Simulation summary

compound; space group; system; method; remark; result
Zn3ZrO5; Pc, monoclinic; -; r2SCAN meta-GGA; -; magnetic moment 0.00 μB/atom
AuGeP; P2_1/c, monoclinic; -; r2SCAN+rVV10; -; magnetic moment 0.00 μB/atom
NiSi2S5; Pnma, orthorhombic; -; r2SCAN+rVV10; -; "largest atomic moment 1.41 μB; magnetisation 0.00 T; lead of parallel spins over the best other order -7 meV per magnetic atom"
YThCo3; Immm; -; r2SCAN meta-GGA; -; computed band gap 0.00 eV
LaYb2N3; P6_3/mmc, hexagonal; -; r2SCAN meta-GGA; -; volume 15.0 Å³/atom
Li24Ni9Ge2O25; P-31m, trigonal; -; r2SCAN+U; -; formation energy -1.76 eV/atom
Zn3N2; R-3m; -; r2SCAN meta-GGA; -; volume 12.9 Å³/atom
MnFe3Al8; P4/mmm, tetragonal; -; r2SCAN meta-GGA; the magnetic order is undecided; magnetic moment 0.20 μB/atom
ZrCo3(10-11) slab; R-3m, rhombohedral; -; r2SCAN meta-GGA; -; work function 3.51 eV
SrPtAl; P-6m2, hexagonal; -; the RPA on formation and cohesion (on r2SCAN's orbitals); -; "formation energy by the RPA -0.81 eV per atom; cohesive energy by the RPA 4.25 eV per atom"
Ru2O5; Cmmm, orthorhombic; double counting: following, bands: r2scan, kelvin: 600; r2SCAN+DMFT at 600 K, paramagnetic; -; "paramagnet's gap by DMFT 0.0 eV; mass enhancement by DMFT 1.27; electronic heat capacity coefficient γ by DMFT, per formula unit 15.0 mJ/(mol K²); paramagnet's largest lasting local moment along one axis by DMFT 0.32 μB; largest instantaneous local moment along one axis by DMFT 1.66 μB"
YMg2O2(PO4); P-1, triclinic; -; r2SCAN+rVV10; -; volume 11.0 Å³/atom